DFT results

CH2OH coadsorbed with EtCp on Mo(110) (EtCp preadsorbed at 2.3 nm⁻²), periodic surface cell of 1.75 square nanometres; RPBE//rev-vdW-DF2 (remark: the same calculation in rev-vdW-DF2 missed its lab check on clean surfaces; the clean surface's cell may differ in width); change in adsorption energy from the clean surface (positive if weaker) 0.75 eV
C_O near the a-HfO2/a-InGaZnO4 interface, d_int = 6.7 Å (in a-InGaZnO4, from interface #1); DFT-HSE06 (remark: one site in one model; one charge is only metastable; a nearby site is lower; a lower state of another sort isn't counted; includes a wider rearrangement of the stack; this method missed its lab check); transition level above valence band of amorphous InGaZnO4 (+4/+3) 3.68 eV
free monolayer of h-BN, one impact of a neutral 5 eV O atom, incident along the normal, aimed at a point 0.1 Å from the highest B atom, on a line that passes 0.10 Å from B at the top and 1.38 Å from N at the top, slab at 0 K, at the moment of the greatest force on the projectile; DFT-r2SCAN (remark: not checked against measurements; one trajectory, not a mean); potential energy (relative to the slab at rest and the projectile far away) 3.10 eV
Fe6/MoS2 monolayer, freestanding, with 1 in 16 top S atoms vacant, best structure from the search, no reaction with the substrate; rev-vdW-DF2 (remark: the same calculation in r2SCAN+rVV10 missed its lab check; each separated part has a vacancy of its own; rests on an intact structure that is metastable against reacting with the surface); energy to split into adsorbed clusters of 4 and 2 atoms 0.22 eV; energy to split into adsorbed clusters of 3 and 3 atoms 0.26 eV
initially clean amorphous Al2O3 with 5.4 O atoms per nm² each replaced by 2 Br, removal of one surface atom as AlBr3(g), in-plane supercell area: 1.11 nm2; HSE06//r2SCAN+rVV10 (remark: not checked against measurements; a rebuilt layer, which a real surface needn't reach; an upper bound; one patch of a glass that a learned potential made; the slab may be too thin); removal energy (at the easiest site found, with any ligands taken from the surface) 0.62 eV
tungsten disilicide [I4/mmm], one N atom captured by the W monovacancy, N adjacent to 4 Si, relative to the defect-free crystal and gas-phase N2, pure W as reservoir for the removed W; r2SCAN+rVV10 on rescaled r2SCAN geometries (remark: not checked against measurements; vacancy energies converge slowly with the cell's size in this crystal); solution energy (without zero-point energy) 3.72 eV; solution energy (with zero-point energy from r2SCAN) 3.74 eV
C-type yttria, Ge(Y)-H(i) pair, charge +2, on the Y site with 6 O at 2.25 to 2.33 Å, atom: Ge with 4 O at 1.80 to 1.83 Å, part of the defect; DFT-r2SCAN; Bader charge of Ge (ground state) 2.39 e
amorphous In-Ga-Zn-O (In:Ga:Zn = 1:1:4), interstitial H (charge 0; as H on metal; nearest metals Zn at 1.7 Å, Zn at 1.8 Å, Ga at 3.1 Å, Ga at 3.2 Å and Zn at 3.7 Å); DFT-HSE06 (remark: not checked against measurements; a learned potential made the glass; the structure isn't a minimum in HSE06); energy relative to the mean of the two neighbouring charge states (positive if this form is never stable, counting only the hydride at -1) 2.33 eV
ZnInGaO4 [R3m], Sr on In's site, ordered model, charge -1; DFT-r2SCAN; displacement of Sr from the lattice site 0.00 Å
reaction Ta((CH3)3CN)(N(CH3)2)3(NH)* → Ta((CH3)3CN)(N(CH3)2)2(NH)* + N(CH3)2* on N-terminated ε-TaN(10-11); harmonic transition-state theory on r2SCAN+rVV10//rev-vdW-DF2 (remark: the same calculation in rev-vdW-DF2 missed its lab check on barriers); log10 of the forward rate constant in s⁻¹ (200 °C) 4.4; log10 of the forward rate constant in s⁻¹ (300 °C) 5.9; log10 of the forward rate constant in s⁻¹ (400 °C) 6.9; log10 of the backward rate constant in s⁻¹ (300 °C, per site at unit coverages) -8.3
cassiterite (stannic oxide), Ni(Sn), charge -2, spin 1, about D2h symmetry, nucleus: Sn with 6 O at 1.99 to 2.09 Å, 3.67 Å from the atom with the most spin, mean of 4 alike; PBEsol on HSE06 geometries (remark: not a gapped ground state in this method; the isotropic part lacks core polarization); isotropic ¹¹⁹Sn hyperfine coupling a 80.6 MHz; axial ¹¹⁹Sn hyperfine coupling b (A∥ = a + 2b) -2.10 MHz
hydroxylated (101) face of α-cristobalite SiO2 with 4.9 OH nm⁻² present as single silanols, band of the Si-O stretch of OH bonded to Si (mixed with the bend of OH bonded to Si; motion of the slab's own bonds; the lower in wavenumber of 2 such; 2 modes per cell) at the reacting site after the step O-H* + HfCp2Me2 → O-Hf(C5H5)2Me* + CH4, slab model with a cell area of 1.6 nm²; r2SCAN+rVV10 (remark: such values missed their lab check in r2SCAN+rVV10; the product may have lower forms); harmonic wavenumber (intensity-weighted mean) 898 cm-1; harmonic wavenumber with D in place of H 852 cm-1